Calculated properties

crystal, symmetry, system, method, remark, result, expt.
La2Y2O, P4/mmm, "substitutional Lu on the Y site (LuY) (14-fold site), 1 in 12", DFT-PBEsol, -, lattice constant a 5.247 Å; lattice constant c 4.601 Å; mean distance from the doped site to its 2 nearest neighbours 2.253 Å; change in volume per atom -0.324 %, -
CaLaZn(110), I4mm, 10.2 Å film, r²SCAN+SOC, -, density of states within about 0.2 eV of the Fermi level 1.057 states/eV per atom, -
Bi3SbS2Te4, Pm, -, r²SCAN+D3(BJ), -, lattice constant a 7.300 Å; lattice constant b 4.242 Å; lattice constant c 10.47 Å, -
CaPd2Sn(001), Pmmn, 10.6 Å film, DFT-PBEsol, -, calculated band gap 0.00 eV, -
ordered Ge0.75Si0.25(001), P21/m, "13.0 Å film, hydrogen-capped", DFT (r2SCAN), -, ionization energy 4.47 eV, -
titania, I4/m, "substitutional F on the O site (FO) (2-fold site), 1 in 24", DFT (r2SCAN), -, lattice constant a 8.670 Å; lattice constant c 3.795 Å; mean distance from the doped site to its 2 nearest neighbours 1.966 Å; change in volume per atom 0.220 %, -
TaCoNi2, -, "(100)-oriented slab, about 7 Å thick", DFT-PBEsol, -, work function 4.60 eV, -
YNiZnSi2, I-4m2, -, MACE-MPA-0 (machine-learned potential), -, volume 16.0 Å³/atom, -
MnPd5S, P4/mmm, "substitutional Mg on the Mn site (MgMn), 1 in 4", hybrid DFT (HSE06), -, net spin moment of the cell 14.79 μB; largest spin moment on one atom 4.432 μB, -
InGa2AlO6, C2/c, -, r²SCAN+rVV10, doubtful, hole mass (harmonic mean over directions) 2.175 m_e, -
Cu2STe, I-42d, "neutral S-on-Te antisite, 32-atom cell", DFT (r2SCAN), -, density of states within about 0.4 eV of the Fermi level 0.716 states/eV per atom, -
HfRhPtIn, -, "(100) film, about 8 Å thick", DFT (r2SCAN), -, work function 4.31 eV, -
ordered PbSe0.4Te0.6(11-20), R-3m, 4.5 Å film, hybrid DFT (HSE06), -, mean distance to the nearest neighbour 2.926 Å; distance between the film's outermost nuclei 2.434 Å; shortest distance between two atoms 2.823 Å, -
GeSe2, Fdd2, "Sc substituting for Ge (site 1 of 2), 1 in 12", hybrid DFT (HSE06), doubtful, net spin moment of the cell 1 μB, -
ZrPdSn, Pnma, "(010) surface, 9.0 Å film", DFT-PBEsol, -, surface energy 1.62 J/m2, -
ScNbCo2, P4/mmm, -, PET-OMat-S (machine-learned potential), -, volume 15.2 Å³/atom, -
TiSn4S5Se5, -, "neutral Se monovacancy (VSe) (site 4 of 5) in a sheet, 30-atom cell", DFT (r2SCAN), -, electron affinity 5.55 eV, -
YMoN3, P21/m, -, PET-MAD-S 1.6 (machine-learned potential), -, volume 15.5 Å³/atom, -
Mg2AuGaSe4, I-42m, -, DFT (r2SCAN), -, calculated band gap 1.34 eV, -
Ag3TeSe3Br, R3m, "substitutional Sb on the Se site (SbSe), 1 in 12", DFT (r2SCAN), -, calculated widest gap near the Fermi level 0.527 eV; calculated gap between filled and empty levels 0.527 eV, -
Ir2Ni3(10-11), R-3m, 9.1 Å film, DFT-PBEsol, -, surface energy 2.81 J/m2, -
Y3AlSe2, Immm, "(001) surface, 19.0 Å film", hybrid DFT (HSE06), -, density of states within about 0.2 eV of the Fermi level 0.193 states/eV per atom, -
Mn2NiO8, P-3, "2D sheet, 3 layers", r²SCAN+rVV10, -, electron affinity 7.13 eV, -
ZrTe, P-6m2, -, DFT (r2SCAN), -, density of states within about 0.4 eV of the Fermi level 0.235 states/eV per atom, -
zeta-V4C3(10-11), -, 7.5 Å film, DFT-PBEsol, -, density of states within about 0.2 eV of the Fermi level 0.548 states/eV per atom, -
CaMgMo2O8, P2, -, DFT (r2SCAN), -, volume 11.9 Å³/atom, -
CdZn2STe2(100), I-4m2, 6.3 Å film, DFT-PBEsol, -, surface energy 0.33 J/m2, -
Cu2HgSiS4, Pmn21, "substitutional Au on the Hg site (AuHg), 1 in 4", hybrid DFT (HSE06), doubtful: it includes the strain energy of another functional's geometry, substitution energy 1.32 eV, -
TlCdCrCl6, P312, -, EV93, -, net magnetic moment 0.33 μB/atom, -
silicon dioxide, P6322, -, SevenNet-0 (machine-learned potential), -, formation energy -2.84 eV/atom, "SiO2 (phase not stated): formation enthalpy = -910.9 kJ/mol (298.15 K, solid)"
Co3CuS8, R-3, -, AM05, -, density of states within about 0.4 eV of the Fermi level 0.589 states/eV per atom, -
Sn2PtS4Se2, -, "neutral Sn monovacancy (VSn) (next to 3 S and 3 Se) in a sheet, 27-atom cell", HSE12, -, calculated widest gap near the Fermi level 1.617 eV; calculated gap between filled and empty levels 1.617 eV, -